According to RPBE//rev-vdW-DF2, HI on the Si-terminated (111) surface of NiSi2 (remark: the same calculation in rev-vdW-DF2 missed its lab check; some starts fell apart, so it may be short-lived) has an adsorption energy E_ads (negative = bound) of 0.07 eV.
According to DFT-r2SCAN, an O atom (bonded to 1 In and 3 Zn; 3.14 Å from the defect) at interstitial H (charge -1; as H on metal; nearest metals Zn at 1.7 Å, Zn at 1.8 Å, In at 2.8 Å, Zn at 2.9 Å and Zn at 3.1 Å) in amorphous ternary oxide containing indium and zinc in a mole ratio of 1 to 1 (remark: such values missed their lab check; a learned potential made the glass; usually not the lowest form at this charge) has an oxygen-17 quadrupolar coupling C_Q of 1.66 MHz and a quadrupolar asymmetry parameter η_Q of 0.15.
According to optB88-vdW//rev-vdW-DF2, the reaction RhF4* → RhF3* + F* on Rh(111) (remark: the same calculation in rev-vdW-DF2 missed its lab check) has a forward barrier E_a,fwd, referenced to the adsorbed reactant of 0.69 eV.
At the DFT-r2SCAN level, copper substituted for silicon at the coincidence interface between silicon-terminated CoSi2(111) and tantalum-terminated WC-structured TaN(0001) (most stable solute position, Γ = 1/0.86 atoms/nm², 7:12 interface supercell, twisted by 10.9°, TaN lattice strained -2.2% and -2.2%) (remark: an idealized interface, with no sites tried inside the TaN) shows a closest Cu-Si separation at the solute atom of 2.27 angstrom, a closest Cu-Co separation at the solute atom of 2.40 angstrom, a Q_Bader(Cu solute) of -0.05 e and an atomic volume of the Cu solute (Voronoi) of 13.1 Å3.
According to transition-state theory on ωB97M-V//r2SCAN+rVV10, trimethylindium adsorbed on a-HfO2 slab with 6.7 surface OH per nm² (surface cell area 1.19 nm², p = 10 Pa) (remark: not checked against measurements; one patch of a glass that a learned potential made) has a log10 of the equilibrium fractional coverage by the intact molecule at 250 °C, ignoring reactions of -2.9.
According to DFT-r2SCAN, an In atom (bonded to 5 O; to 6 O without the defect; 2.97 Å from the defect) at an O vacancy holding one H (charge +1; as H on metal; the missing O was bonded to 4 In; nearest metals In at 2.1 Å, In at 2.2 Å, In at 2.3 Å, In at 3.0 Å and Ga at 3.3 Å) in amorphous In-Ga oxide (In:Ga = 3:1) (remark: not checked against measurements; a learned potential made the glass; without the cell's charged background, about 0.2 eV higher per unit of positive charge; with the core hole its sign may differ) has an initial-state In 1s core-level binding energy shift relative to the In average in the defect-free film of 0.10 eV and a change in the atom's initial-state In 1s binding energy on introducing the defect of 0.15 eV.
At the PBEsol on r2SCAN geometries level, an W atom occupying an Ta site in amorphous TaN (averaged over sites) (remark: not checked against measurements; a learned potential made the glass; some hops don't start from their lowest state; sites were chosen for an easy hop of the host's atom) shows an energy barrier for hopping into an adjacent Ta vacancy of 1.46 eV.
At the ωB97M-V/SMD//B3LYP-D4 with 12 explicit outer waters level, the protolytic equilibrium [AsO(OH)3] ⇌ [AsO2(OH)2]⁻ + H⁺ in aqueous medium (remark: this method missed its lab check; the method's mean absolute error on like measurements is 1.6 log units) shows an acidity constant pK_a at 25 °C of 3.7 and a standard Gibbs energy of reaction (Δ_rG°) at 25 °C of 21.2 kJ mol⁻¹.
At the DFT-HSE06 level, ScPt2Sn (space group Fm-3m) (r2SCAN structure) (remark: the lattice has imaginary phonons at 295 K in one or more functionals) shows a ρ₀λ product (constant mean free path approximation) of 11.1 ×10⁻¹⁶ Ω m².
According to ωB97X-D3(BJ), the transition state of the gas-phase reaction Hf(CH3O)3Cp + Si(NH2)4 → Hf(NHSi(NH2)3)(CH3O)2Cp + CH3OH (singlet path; second reactant: a molecular model of an amino group; surface modeled: silicon nitride) (remark: another of the model's groups binds in the highest saddle, which may lie too low) has a magnitude of the imaginary wavenumber of 857 1/cm, a d(Hf–N) of the additional bond between the reactants of 2.40 angstrom, a Mayer bond order for the additional inter-reactant Hf-N bond of 0.42 and a sum of Hirshfeld charges on the atoms of the first reactant of -0.10 e.
At the DFT-HSE06 level, a silicon-for-zirconium substitution (Si_Zr) in m-ZrO2 (charge-state-specific ground-state geometry) (remark: not checked against measurements) shows a V_rel (q = 0) of 2.2 Å3, a strain derivative of the formation energy in charge state 0 under tensile biaxial strain in the (001) plane of 128 meV/% and a strain coefficient of the formation energy for uniaxial stress along [100], tension positive, charge state q = 0 of 23 meV/%.
At the DFT-HSE06 level, the vacancy–fluorine complex (V_Ge–F_i) in zinc-blende Si0.5Ge0.5 (space group F-43m) (chemically ordered alloy, total spin moment of 0 μ_B in the +1 charge state and 1 μ_B in the 0 charge state) (remark: the same atoms are lower as another defect; one charge is never the lowest (negative U); other motions may carry the capture; such barriers missed their lab check, and real ones can be far lower) shows a ΔE_b for e⁻ capture (Marcus), initial charge state +1 of 0.93 eV.